Computed values

[DFT-r2SCAN] In-Ga-Zn oxide (amorphous, 2:3:1 metal atomic ratio), O atom (bonded to 2 In, 1 Ga and 1 Zn at 1.84 to 2.25 Å), melt-quench model no. 4, without defects (remark: such values missed their lab check; a learned potential made the glass): nuclear quadrupole coupling constant C_Q of ¹⁷O = 1.89 MHz, quadrupolar asymmetry parameter ηQ = 0.73
[DFT-r2SCAN] In-Ga-Zn oxide (amorphous, 1:4:1 metal atomic ratio), O atom (bonded to 3 Ga at 1.84 to 1.87 Å), melt-quench model no. 3, without defects (remark: such values missed their lab check; a learned potential made the glass): nuclear quadrupole coupling constant C_Q of ¹⁷O = 6.07 MHz, quadrupolar asymmetry parameter ηQ = 0.13
[DFT-r2SCAN] amorphous InGaZnO₄ generated with a cooling rate of 270 K/ps, O atom (bonded to 2 In and 1 Ga; to 2 In, 1 Ga and 1 Zn without the defect; 3.87 Å from the defect) at interstitial H (charge +1; as a hydroxyl; nearest metals Zn at 2.6 Å, In at 2.6 Å, In at 2.7 Å, Zn at 2.9 Å and Ga at 3.2 Å) (remark: such values missed their lab check; a learned potential made the glass; includes a lasting rearrangement of the glass): nuclear quadrupole coupling constant C_Q of ¹⁷O = 4.16 MHz, quadrupolar asymmetry parameter ηQ = 0.32
[HSE06 on r2SCAN geometries] In-Ga-Zn oxide (amorphous, 1:3:2 metal atomic ratio), O atom (bonded to 1 Ga and 2 Zn; 3.31 Å from the defect) at interstitial H (charge +1; as a hydroxyl; nearest metals Ga at 2.3 Å, Zn at 2.4 Å, Zn at 2.4 Å, Ga at 2.7 Å and Zn at 2.7 Å) (remark: such values missed their lab check; a learned potential made the glass): nuclear quadrupole coupling constant C_Q of ¹⁷O = 4.20 MHz